DFT-PBEsol run on Al2Cu3, (001) film, approximately 10 Å in thickness, {103}-oriented with respect to the parent tetragonal axes finished: electron work function = 4.49 eV
PW91 run on Pd (palladium) (Fm-3m), (111) surface plane, film thickness 13.4 Å (remark: doubtful: it includes the strain energy of another functional's geometry) finished: surface formation energy = 1.31 J m⁻²; vs measured: Pd (fcc, Fm-3m): mean surface energy = 2.1 J/m²
PET-OMAD-S (machine-learned potential) run on Ta2Be (I4/mcm), neutral vacant Be site (Va(Be)), 24-atom host supercell, Ta-rich regime finished: energy of formation = 1.62 eV
DFT-PBE run on CdHgZn2Cl8, sheet finished: E_mix (reference: CdZnCl4 and HgZnCl4 sheets of the same type) = 0.678 meV per atom